With HSE06 hybrid DFT, we obtain for diffusion of the Ge interstitial or interstitialcy along the Σ19 (331)[1-10] symmetric tilt grain boundary in diamond-cubic Si (charge 0) (remark: not checked against measurements) an activation energy for migration along [1-10] of 0.43 eV, an activation energy for migration along [11-6] of 2.07 eV, a lowest-direction migration energy relative to bulk of -0.25 eV and a migration barrier in the easiest direction minus the bulk's, plus the segregation energy of -1.83 eV.
With r2SCAN-D4/SMD//B3LYP-D4 with 12 explicit outer waters, we obtain for the aqueous equilibrium [Nb(C6H6O7)(OH)3] ⇌ [Nb(C6H5O7)(OH)3]⁻ + H⁺ (ligand, in any protonation state: citrate) (remark: the same calculation in ωB97M-V/SMD missed its lab check; the method's mean absolute error on like measurements is 2.6 log units) an acid dissociation constant (pKa) at 25 °C of -0.3.
With r2SCAN meta-GGA, we obtain for an In atom (bonded to 5 O at 2.09 to 2.26 Å) in indium gallium oxide (amorphous, 1 In per 1 Ga) (defect-free, quenched sample 3) (remark: such values missed their lab check, which had only other elements; a learned potential made the glass; the sign means little, as η is near 1) an indium-115 quadrupolar coupling C_Q of 209 MHz and a quadrupolar asymmetry parameter η_Q of 0.91.
With binary-encounter-Bethe (BEB) theory on Hartree-Fock orbitals with an ωB97M-V threshold, we obtain for gaseous SnCl3 (name: tin trichloride) (remark: not checked against measurements) a total ionisation cross section σ_ion for 70 eV electrons of 12.5 Å², a total ionisation cross section σ_ion for 100 eV electrons of 11.9 Å², a total ionisation cross section σ_ion for 200 eV electrons of 9.05 Å², a total ionisation cross section σ_ion for 500 eV electrons of 5.13 Å² and a total ionisation cross section σ_ion for 1000 eV electrons of 3.06 Å².
Calculations on the reaction CH2CCHCCH* → CHCCHCCH* + H* on Al/Ir-terminated IrAl(110) with harmonic transition-state theory on RPBE//rev-vdW-DF2 yield a log10 of the forward rate constant in s⁻¹ at 200 °C of 8.4, a log10 of the forward rate constant in s⁻¹ at 300 °C of 9.2, a log10 of the forward rate constant in s⁻¹ at 400 °C of 9.8, a log10 of the reverse rate coefficient in s⁻¹ per surface site at 300 °C, for unit coverages of the reacting species of 7.0 and a log10 of the reaction probability per incident gas molecule at 300 °C of 0.0.
With a collision-limit estimate on CCSD(T)//PBE0-D3(BJ), we obtain for the gas-phase reaction TaF5(OMe2) → TaF5 + Me2O (remark: not checked against measurements) an upper-limit estimate of log10(k_∞ / s⁻¹) at T = 200 °C of 5.2, an upper-limit estimate of log10(k_∞ / s⁻¹) at T = 300 °C of 7.3 and an upper-limit estimate of log10(k_∞ / s⁻¹) at T = 400 °C of 8.8.
With r2SCAN meta-GGA, we obtain for substitutional Ag at the Al site of the Σ5 (310)[001] symmetric tilt grain boundary in CsCl-type NiAl (substituting for Al 1.9 Å from the boundary plane, one solute atom per 0.78 nm²) (remark: not checked against measurements) a ΔE_seg from a substitutional site in bulk NiAl (negative = attractive) of -0.26 eV.
With transition-state theory on optB88-vdW//r2SCAN+rVV10, we obtain for the reaction MoO2Cl2 → MoOCl2* + O* at a full inhibitor layer of hexanethiol (bound by HexSH → C6H13* + S* + ½ H2; 2.6 per nm²) on clean Mo(110) (1.54 nm² cell, gas at 10 Pa) (remark: not checked against measurements; from a constrained structure, not a true saddle; other bonds change too; the inhibitors move aside, over an unknown barrier; the product can fall back, so it assumes a further step that takes 1 s; with estimated vibrations) a log10 of the site-normalised net rate (s⁻¹) at 250 °C, parallel reactions not considered of 1.1, a log10 of the site-normalised net rate (s⁻¹) at 400 °C, parallel reactions not considered of 0.9 and a log10 of the site-normalised net rate (s⁻¹) at 550 °C, parallel reactions not considered of -0.1.
With r2SCAN-D4//ωB97X-D3(BJ), we obtain for gaseous Hf(OiPr)2 (name: diisopropoxohafnium) (remark: not checked against measurements) a vertical IP of 6.07 eV, an adiabatic IP of 5.54 eV, an EA_ad of 0.47 eV and a vertical photodetachment energy of the anion of 0.81 eV.
With r2SCAN meta-GGA, we obtain for an O atom (bonded to 2 In and 1 Zn; 3.27 Å from the defect) at an O vacancy (charge 0; the missing O was bonded to 1 In, 1 Ga and 2 Zn; nearest metals Zn at 1.6 Å, Zn at 1.7 Å, In at 2.1 Å, Ga at 2.9 Å and Ga at 3.7 Å) in a-In–Ga–Zn–O with cation ratio In:Ga:Zn = 1:1:2 (remark: such values missed their lab check; a learned potential made the glass; includes a lasting rearrangement of the glass) a C_Q(¹⁷O) of 6.70 MHz and a quadrupolar asymmetry parameter η_Q of 0.24.
Calculations on the gas-phase dissociative ionization e⁻ + InF(OH)2 → InF(OH)⁺ + OH + 2 e⁻ with r2SCAN-D4//ωB97X-D3(BJ) (remark: not checked against measurements) yield a 0 K thermochemical threshold energy of 11.72 eV.
Calculations on the initial uptake of bis(cyclopentadienyl)ruthenium after the inhibitor butylphosphonic acid (100 Pa; a layer with a one-molecule gap in each cell wherever it stays) on bare (100) face of TiN vs. amorphous SiO2 with 4.1 OH per nm² (precursor at 10 Pa) with transition-state theory on rev-vdW-DF2//r2SCAN+rVV10 (no better than guessing on published processes) (remark: this method missed its lab check on sticking probabilities; first steps on ideal surfaces, not a film's selectivity; one patch of a glass that a learned potential made; the slab has a lower form; this approach missed its lab check on selectivity; uptake on TiN(100) may be too low) yield a lg of the uptake rate on TiN(100) relative to that on SiO2, at 150 °C of -12.2, a lg of the uptake rate on TiN(100) relative to that on SiO2, at 250 °C of -9.6 and a lg of the uptake rate on TiN(100) relative to that on SiO2, at 350 °C of -7.8.
Calculations on Al/Al(111), single adatom at a B-type step with alternating Al and Si edge atoms with transition-state theory on PBEsol with r2SCAN+rVV10's prefactor (remark: the same calculation in r2SCAN+rVV10 missed its lab check on barriers; the added element's arrangement is assumed) yield a hopping rate per path along the step edge, at its foot, at 25 °C of 1.1e+06 s⁻¹, a hopping rate per path along the step edge, at its foot, at 100 °C of 2.3e+07 s⁻¹, a hopping rate per path along the step edge, at its foot, at 250 °C of 7.2e+08 s⁻¹ and a hopping rate per path along the step edge, at its foot, at 400 °C of 4.9e+09 s⁻¹.
With HSE06-D3(BJ)//r2SCAN+rVV10, we obtain for the reaction SiH2Cl2(g) → SiH2Cl* + Cl* (dissociative adsorption) at the two atoms of one dimer (bare Si and bare Si) on Si(001)-(2×1) with spectator H adatoms and a single P atom in the closest equivalent top-layer site without a direct bond to the reaction site (no H on P, 2.36 nm² cell) (remark: r2SCAN+rVV10 missed its lab check on barriers) a transition-state energy relative to the adsorbed state of 0.03 eV, an E_TS relative to separated reactants of -0.52 eV, an E_a,rev of 2.06 eV and an overall barrier height, largest energy difference between any state and a later, higher one of 0.03 eV.
With HSE06 on r2SCAN geometries, we obtain for an O atom (bonded to 1 In, 1 Ga and 1 Zn at 1.83 to 2.06 Å) in reduced-density amorphous InGaZnO4 (ρ = 5.53 g cm⁻³) (defect-free, quenched sample 4) (remark: such values missed their lab check; a learned potential made the glass) a C_Q(¹⁷O) of 6.40 MHz.
With r2SCAN-D4//ωB97X-D3(BJ), we obtain for the gas-phase dissociative electron attachment e⁻ + GaF3(PMe3) → GaF3⁻ + PMe3 (remark: not checked against measurements) a 0 K thermochemical threshold energy of -0.16 eV.
Calculations on Mg-site As (As_Mg) in rock-salt MgO (charge +1, no free-carrier scattering) with PBEsol (partly with r2SCAN force constants) + T-matrix and Boltzmann transport (remark: the same calculation in r2SCAN missed its lab check on dopants that give free carriers; the defect's scattering is probably a little low) yield a lattice thermal conductivity κ_L (300 K, 1e17 defects/cm³) of 54.2 W/m-K, a k_L (300 K, defect conc. 1e18 cm⁻³) of 54.0 W/m-K, a lattice thermal conductivity at room temperature for a defect concentration of 1 × 10¹⁹ cm⁻³ of 52.5 W/m-K, a k_ph (300 K, defect conc. 1e20 cm⁻³) of 42.7 W/m-K and a κ_lat(300 K) at a defect concentration of 1×10²¹ cm⁻³ of 21.7 W/m-K.
Calculations on the gas-phase dissociative ionization e⁻ + ZrHCl3 → ZrCl3⁺ + H + 2 e⁻ with ωB97M-V//ωB97X-D3(BJ) (remark: not checked against measurements) yield a 0 K thermochemical threshold energy of 10.80 eV.
With HSE06 + transition-state theory with a kT/h prefactor, we obtain for oxygen vacancy near the a-SiO2/a-InGaZnO4 interface (5.5 Å into the amorphous SiO2 from interface 1, total charge +1, reaction: among the atoms of Si-H-Si, a step that breaks O-Si and Si-H and forms In-O, O-H and Si-Si) (remark: one path at one site in one model; a more direct path may be much lower; not checked against measurements) a log10(k_f/s⁻¹) with zero-point energy correction at 125 °C of -51.8, a log10(k_f/s⁻¹) with zero-point energy correction at 400 °C of -25.1, a log10(k_rev/s⁻¹) with zero-point energy correction at 125 °C of -32.2 and a log10(k_rev/s⁻¹) with zero-point energy correction at 400 °C of -13.6.
With rev-vdW-DF2//r2SCAN+rVV10, we obtain for the reaction O-SiMe2(NMe2)* + O3 → O-SiMe2(NMeCH2-OOOH)* (oxidant's insertion; following O-H* + SiMe2(NMe2)2 → O-SiMe2(NMe2)* + HNMe2; the grafted Si is bonded to one O of the surface) on α-cristobalite SiO2(101) with single silanols (one OH per surface Si) at 4.9 per nm² (1.63 nm² cell) (remark: not checked against measurements; a lower path may exist; one determinant describes ozone poorly) an E_TS relative to separated reactants of -0.29 eV and an E_a,rev of 1.53 eV.
Calculations on a neutral Si atom on Ga's site in clean GaAs (111)B substrate with the (2×2) surface structure (1.66 nm² cell) with r2SCAN+rVV10 yield a mean length of the Si atom's bonds to the host (in the fourth atomic layer) of 2.39 Å and a mean distance from silicon in the sixth atomic layer to its bonded host neighbours of 2.38 Å.
With rev-vdW-DF2//r2SCAN+rVV10, we obtain for the reaction O-SiMe2(NMe2)* + H2O → O-SiMe2(OH)* + HNMe2 (co-reactant's ligand exchange; following O-H* + SiMe2(NMe2)2 → O-SiMe2(NMe2)* + HNMe2; the grafted Si is bonded to one O of the surface) on hydroxylated (-111) surface of monoclinic HfO2, bearing 2.3 terminal and 2.3 bridging OH groups per square nanometre (1.31 nm² cell) (remark: not checked against measurements) an adsorption energy of the reactant before it reacts (negative values mean binding) of -1.12 eV, a net reaction energy including product desorption, from separated reactants to separated products of 0.28 eV, an energy of reaction from isolated reactants to isolated products, at the best site identified of -0.59 eV, a reaction energy to the adsorbed product state, referenced to the separated reactants, before desorption of -1.05 eV and a desorption energy of the gas-phase product of 1.33 eV.
With scalar-relativistic PBE0, we obtain for the Ru + Pt system (two neutral atoms in free space) (lowest electronic state found, head-on collision, by centre-of-mass energy) (remark: not checked against measurements) a classical turning point at 300 eV of 0.963 Å, a classical turning point at 1000 eV of 0.733 Å and a classical turning point at 3000 eV of 0.538 Å.
With DD-RSH-CAM, we obtain for the Mo interstitial (Mo_i) in cubic GaSb a shortest Mo–Ga bond length, q = +2 of 2.73 Å, a shortest Mo–Ga bond length, q = +1 of 2.61 Å and a shortest Mo–Ga bond length, q = 0 of 2.61 Å.
Calculations on the reaction Si-C + H2O → Si-OH + H-C of one molecule with one Si-C bond in hybrid organosilica glass (SiCOH) with CH2 substituted for one in four bridging oxygens (simulation cell Si32C16O48H32) (at one 1.86 Å bond picked as typical, with the attacked Si bonded to 3 O and 1 C, and the leaving C to 2 H and 2 Si at angles of 106°, 109° and 117° to the bond) with transition-state theory on r2SCAN+rVV10 (remark: not checked against measurements; the glass is a bond-switching model; may be several orders of magnitude too high; no tunnelling or back reaction) yield a common logarithm of the rate constant in s⁻¹ at T = 25 °C, given a molecule neighboring the bond of -25.1 and a log10 of the rate in s⁻¹, normalized per bond, at the equilibrium gas loading for 1 bar and 25 °C of -26.0.
With DFT (PBEsol), we obtain for wurtzite Zn0.67Mg0.33O with Hf on 4.17% of the cation sites and compensating vacancies on 4.17% of the cation sites (stress-free, one quasi-random Zn28Mg16Hf2O48 cell) (remark: not checked against measurements) a stiffened longitudinal acoustic velocity along c of 5.47 km/s.
Calculations on a defect pair of N-site P and a native N interstitial (P_N–N_i) in wurtzite GaN (charge -1, atom: P with 1 N at 1.69 Å and 3 Ga at 2.14 to 2.40 Å, part of the defect) with r2SCAN meta-GGA yield a QTAIM atomic charge of P in the ground state of -0.09 e.
With harmonic transition-state theory on RPBE//rev-vdW-DF2, we obtain for Ta(C2H5)Br4* → TaBr4* + C2H5* on Al-terminated Al3Ta(110) (remark: the barrier may be too low, as DFT didn't follow the whole path) a log10 of the forward rate constant in s⁻¹ at 200 °C of 9.6, a log10 of the forward rate constant in s⁻¹ at 300 °C of 10.2, a log10 of the forward rate constant in s⁻¹ at 400 °C of 10.6 and a log10 of the reverse rate coefficient in s⁻¹ per surface site at 300 °C, for unit coverages of the reacting species of -0.5.
With r2SCAN meta-GGA, we obtain for a Zn-vacancy complex (Zn_Ir–V_Ir) in fcc Ir (in the lowest form on its migration path) (remark: the same calculation in PBEsol missed its lab check) a relaxation volume of -5.5 Å3.
Calculations on surface decomposition of Ti(C2H5)F3* to Ti(C2H4)F3* + H* on the Al termination of Al3Ti(110) with r2SCAN+rVV10//rev-vdW-DF2 (remark: the same calculation in rev-vdW-DF2 missed its lab check; the barrier may be too low, as DFT didn't follow the whole path) yield an E_a from the adsorbed reactant of 0.76 eV.
With DD-PBE0 on HSE06 geometries, we obtain for a lattice vacancy (V_C) in cubic diamond (C) (charge +1, spin 1/2, about C2v symmetry, nucleus: C with 4 C at 1.48 to 1.55 Å, 1.48 Å from the atom with the most spin, mean of 2 alike) a ¹³C Fermi contact term a of -11.3 MHz, a ¹³C anisotropic hyperfine parameter b (A∥ = a + 2b) of 2.12 MHz and a Voronoi spin population of the atom of 0.005 electrons.
With r2SCAN+rVV10, we obtain for MeCpH adsorbed on hydroxylated α-Al2O3(0001), with 15.3 bridging OH per nm² (coverage 0.73 per nm², intact) a deformation energy of the substrate of 0.03 eV, an E(adsorbate in adsorbed geometry) − E(relaxed free adsorbate) of 0.01 eV, an interaction energy of adsorbate and substrate frozen in their adsorbed geometries of -0.70 eV and a ΔE_c,nl on adsorption (nonlocal dispersion term) of -0.35 eV.